DFT results

At the LDA level, a (100) slab of Zr<sub>4</sub>N<sub>5</sub> (approximately 11 Å thick, with C on the outermost N sites) shows a calculated energy band gap of 0.0 eV. According to rVV10, a sheet of VNICl3 (P-1) (1 layer) has a cleavage energy E<sub>cl</sub> of 0.3 J/m2. According to HSE, a neutral C vacancy in a sheet of CBiO3 (40-atom cell) (remark: doubtful) has a calculated largest gap near E<sub>F</sub> of 1.419 eV. At the HSE level, the (100) surface of Mg2InBi (Pmmn) (13.3 Å film) shows a calculated energy band gap of 0.0 eV.